Simulation summary

r²SCAN gives Be₂GeSiN₄ in I4̄ (remark: signs depend on the cell's orientation) a r51 (ionic) of 0.04 pm/V, a r63 (ionic) of -0.46 pm/V, a r13 (ionic) of -0.01 pm/V and a r41 (ionic) of -0.54 pm/V.
r²SCAN predicts that zincblende Ge₀.₅Si₀.₅ (remark: signs depend on the cell's orientation) has a r41 (ionic) of -0.06 pm/V.
r²SCAN gives melilite-type Sm₂Be₂GeO₇ (remark: signs depend on the cell's orientation) a r63 (ionic) of -0.02 pm/V and a r41 (ionic) of 0.05 pm/V.
r²SCAN predicts that GaAlO₃ in Pna2₁ (remark: signs depend on the cell's orientation) has a r42 (ionic) of -0.07 pm/V and a r51 (ionic) of 0.03 pm/V.
r²SCAN predicts that LiNbO3-type ZnGeO₃ in R3c (remark: signs depend on the cell's orientation) has a r13 (ionic) of -0.04 pm/V.
r²SCAN gives ordered Ge₀.₂₅Si₀.₇₅ in P4̄m2 (remark: signs depend on the cell's orientation) a r13 (ionic) of 0.02 pm/V and a r51 (ionic) of 0.03 pm/V.